We ran r²SCAN on the (20-1) surface of Ge3 Ni5 (C2/c) (no spin) and found that its work function Φ is 4.79 eV.
We ran r²SCAN on Al2 Co1 Mn1 (P4/mmm) and found that its lowest E_f (antisite pair) is 0.89 eV.
When Ba3Ir(CN)3 (P63/m) is calculated with HSE, the net magnetic moment μ is 0.00 Bohr magnetons per atom.
We ran r²SCAN+rVV10 on TbB (Cmcm) and found that its average volume per atom is 18.3 Å3/atom.